crystal & space group & system & theory & remark & substitution energy [eV] \\
\hline
W$_4$S$_7$Te & Pm & $\mathrm{Se_{S}}$ (site 7 of 7), 1 in 28 & PET-OMAD-S+D3(BJ) (machine-learned potential) & - & 0.66 \\
V$_5$Sb$_4$ & I4/m & $\mathrm{W_{V}}$ (12-fold site), 1 in 15 & PBEsol & - & 0.18 \\
ZnInBr$_3$ & P1 & $\mathrm{Au_{Zn}}$ (site 1 of 2), 1 in 6 & HSE06 & doubtful: it includes the strain energy of another functional's geometry & 2.91 \\
CaNiGe & P4/nmm & In substituting for Ge, 1 in 8 & r2SCAN & - & 0.67 \\
Sn$_3$Ge$_5$Se$_2$Te$_6$ & Cm & $\mathrm{I_{Te}}$ (site 1 of 6), 1 in 18 & HSE06 & doubtful: it includes the strain energy of another functional's geometry & 0.61 \\
Ta$_5$B$_2$Ge & Fmmm & $\mathrm{Hf_{Ta}}$ (4-fold site), 1 in 20 & PBEsol & - & 0.85 \\
AlRu$_2$LaO$_6$ & Pmn2$_1$ & $\mathrm{Ba_{La}}$, 1 in 4 & WC & doubtful: it includes the strain energy of another functional's geometry & 2.53 \\
NbC & P6$_3$/mmc & $\mathrm{Ta_{Nb}}$ (site 1 of 2), 1 in 24 & r2SCAN & - & 0.00 \\
Cr3AgO8 & P-1 & Mo substituting for Cr (6-fold site), 1 in 9 & mBEEF & doubtful: it includes the strain energy of another functional's geometry & 0.66 \\
Zn$_4$Au$_3$PdBa$_2$ & P-4m2 & $\mathrm{Ga_{Au}}$ (4-fold site), 1 in 12 & MS1 & doubtful: it includes the strain energy of another functional's geometry & 0.54 \\
AlGa$_4$P$_3$Sb$_2$ & Cm & $\mathrm{In_{Ga}}$ (site 2 of 4), 1 in 12 & r2SCAN & - & 0.37 \\
HgPdTl$_2$Cl$_6$ & C2/m & $\mathrm{Pb_{Tl}}$, 1 in 6 & HSE06 & doubtful: it includes the strain energy of another functional's geometry & 0.54 \\